Calculations on a neutral P vacancy in IrLaSiP in P4/nmm (32-atom cell, from the pure elements) with r²SCAN-L (remark: doubtful: it includes the strain energy of another functional's geometry) yield a defect formation energy of 1.9 eV.
Calculations on a substitutional Zn impurity at the Al site in normal spinel Al2NiO4 (1 in 16) with r²SCAN yield a spin polarization near E_F of -97.66 % and a total spin magnetic moment of the cell of 17 μ_B.
Calculations on a neutral Y vacancy (next to 2 As, 1 Sb and 3 Se) in Y4SbAsSe2 in P2/m (32-atom cell, from the pure elements) with PET-MAD-S 1.6 (machine-learned potential) yield a defect formation energy of 2.2 eV.
With MACE-MPA-0+D3(BJ) (machine-learned potential), we obtain for a nanosheet of ordered InSe0.75S0.25 in Pm (2 layers) a cleaving energy of 0.3 J/m2.
Calculations on Cs2MgCrH6 in P-3m1 with r²SCAN (remark: doubtful) yield a harmonic average of the effective mass of holes over crystal directions of 3.377 m0.
With r²SCAN+rVV10, we obtain for MnBr2 in P6_3mc a maximum local spin moment of 4.511 μ_B. When MnBr2 (trigonal, P-3m1) is measured, the ordered moment is 5 μB (for Mn, 1.35 K).
With r²SCAN, we obtain for a neutral S vacancy (next to 1 Hf and 2 Zr) in a sheet of Zr2HfS3Se3 (27-atom cell) an electron work function of 4.9 eV.
With HSE, we obtain for the Y3C2(11-20) surface in R-3m (5.4 Å film) a DOS near E_F (about ±0.2 eV) of 0.189 states/eV per atom.